DFT results

DFT-r2SCAN gives W3Ir in Pm-3n a bulk modulus B0 of 335 GPa.
DFT-PBEsol predicts that tetragonal Nb3Si2 in P4/mbm has an E_f of -0.71 eV atom⁻¹.
HISS gives Al4N3P in Pm a longitudinal acoustic velocity (polycrystalline average) of 9.923 km s⁻¹, a transverse wave speed cT in a polycrystalline solid of 5.665 km s⁻¹ and a Debye temperature ΘD from the average sound velocity of 812.2 K.
PET-OMAD-S (machine-learned potential) predicts that trigonal InAl5As3P3 in P3m1 (-3% biaxial strain in the (0001) plane, other dimensions held) (remark: without LO-TO splitting) has a highest Γ-point phonon frequency of 469 1/cm.
DFT-PBEsol gives CaGaPO in P3m1 a wavenumber of the lowest-lying optical phonon at the Brillouin zone centre (negative if imaginary) of 124.6 1/cm, a lattice thermal conductivity at 300 K, averaged over x, y and z of 11.29 W/(m·K), a lattice thermal conductivity κ⊥ (normal to c) at 300 K of 12.05 W/(m·K), a lattice thermal conductivity parallel to c (300 K) of 9.789 W/(m·K) and an isotropic average of the lattice thermal conductivity tensor at 300 K in the absence of isotopic disorder of 11.48 W/(m·K).
DFT-HSE06 gives monoclinic MnCdCl2 in C2/m (remark: doubtful: it relaxed to a cell whose proportions differ from the given one's by over 8%) an E_f of -1.06 eV atom⁻¹.
rSCAN predicts that cubic MgScAu2 in Fm-3m has an E_f of -0.79 eV atom⁻¹.
rev-vdW-DF2 predicts that 1T-HfSe2 (-1.6% uniaxial strain along [1-100]) (remark: without LO-TO splitting) has a highest Γ-point phonon frequency of 227 1/cm.